compound  system  functional  remark  impurity segregation energy from substitutional solution in bulk tantalum, energetically most favourable site (negative if bound) [eV]
Si at the Σ5 (310)[001] symmetric tilt grain boundary in bcc Ta  one solute atom per 1.04 nm²  r2SCAN meta-GGA  this method missed its lab check  -1.18